compound	symmetry	case	functional	remark	result
Nb2IrAl3	P63/mmc	(10-10) surface, 4.5 Å film	DFT (PBEsol)	doubtful	density of states within about 0.2 eV of the Fermi level 1.083 states/eV per atom
TiAl2 intermetallic	I4_1/amd, tetragonal	(001) surface, 18.1 Å thick	DFT (PBEsol)	-	density of states within about 0.2 eV of the Fermi level 0.446 states/eV per atom
Ti3GaO (titanium gallium oxide)	Cmcm, orthorhombic	(110) surface, 5.9 Å thick	r2SCAN meta-GGA	-	density of states within about 0.2 eV of the Fermi level 0.919 states/eV per atom
Rh2InP (rhodium indium phosphide)	Pmmn, orthorhombic	(100) surface, 5.3 Å thick	DFT (PBEsol)	-	density of states within about 0.2 eV of the Fermi level 0.606 states/eV per atom
ThZn4 intermetallic	I4/mmm, tetragonal	(100) surface, 6.3 Å thick	r2SCAN+SOC	-	density of states within about 0.2 eV of the Fermi level 0.869 states/eV per atom
Zn3Al intermetallic	P4/mmm, tetragonal	(110) surface, 11.8 Å thick	HSE06 hybrid DFT	-	density of states within about 0.2 eV of the Fermi level 0.276 states/eV per atom
NdCuAl3 intermetallic	I4mm, tetragonal	-	HSE06 hybrid DFT	-	density of states within about 0.2 eV of the Fermi level 0.219 states/eV per atom; spin polarisation near the Fermi level -10.80 %; largest spin moment on one atom 3.048 μB
Ba2SrGe6 (barium strontium germanide)	Immm, orthorhombic	(100) surface, 9.3 Å thick	DFT (PBEsol)	-	density of states within about 0.2 eV of the Fermi level 0.421 states/eV per atom
Fe3Al2B2 (iron aluminum boride)	Cmmm, orthorhombic	(110) surface, 8.5 Å thick	HISS	-	density of states within about 0.2 eV of the Fermi level 0.198 states/eV per atom; spin polarisation near the Fermi level -4.56 %; largest spin moment on one atom 2.813 μB
ZrAg2In intermetallic	P4mm, tetragonal	(110) surface, 9.0 Å thick	DFT (PBEsol)	-	density of states within about 0.2 eV of the Fermi level 0.777 states/eV per atom
Sc2Pd2Sn intermetallic	R-3m, rhombohedral	(0001) surface, 9.8 Å thick	rMS-RPBEl	-	density of states within about 0.2 eV of the Fermi level 0.739 states/eV per atom
Zr2NbTe6 (zirconium niobium telluride)	C2/m, monoclinic	two-dimensional crystal, 2-layer-thick film	HISS	-	density of states within about 0.2 eV of the Fermi level 0.355 states/eV per atom